crystal  symmetry  theory  result
trigonal tin rhenium chloride SnReCl6  P-3, #147  r2SCAN+rVV10  theoretical density 3.90 g/cm3; signed distance to the hull of all other phases (positive above) 28 meV atom⁻¹; cohesive energy 3.45 eV atom⁻¹
cubic V6PS  Pm-3, #200  r2SCAN  average volume per atom 12.0 Å³/atom
trigonal zinc zirconium sulfide Zn2ZrS4  P-31m, #162  r2SCAN+rVV10  theoretical density 3.94 g/cm3; signed distance to the hull of all other phases (positive above) 129 meV atom⁻¹; cohesive energy 4.29 eV atom⁻¹
triclinic lutetium cadmium tin oxide Lu6CdSnO12  P1, #1  HSE06  formation energy from the elements -3.12 eV atom⁻¹
Cu2NiO4  C2/c  r2SCAN+U  average volume per atom 9.7 Å³/atom
monoclinic Cu6Al2CrTiO10  Cm, #8  r2SCAN+U  average volume per atom 10.8 Å³/atom
orthorhombic Y4Zr4O5N4I6  Immm, #71  r2SCAN+rVV10  average volume per atom 22.5 Å³/atom
cubic scandium aluminum oxide Sc3AlO  Pm-3m, #221  r2SCAN  computed band gap 0.00 eV